When AB-type thermal ALD of PtSi (A = Pt(PF<sub>3</sub>)<sub>4</sub>, B = SiH<sub>3</sub>N(CH<sub>3</sub>)<sub>2</sub>) on Si-terminated PtSi(011) (cell axes b < a < c) (doses: 10 Pa for 2 s then 100 Pa for 10 s, with 5 s purges) is calculated with a mean-field microkinetic model on optB88-vdW//rev-vdW-DF2 (worse than guessing on published processes) (remark: this model missed its lab check; growth from the precursor alone may be false; saturation is unsure, as dense layers rebuild the surface; no growth of PtSi, with solid SiC favoured; that may be false, as this functional puts deposition too far uphill; not yet steady), the net number of Pt atoms deposited per unit area per cycle at 200 °C is 0.00 atoms/nm² and the net number of Si atoms deposited per unit area per cycle at 200 °C is 0.00 atoms/nm².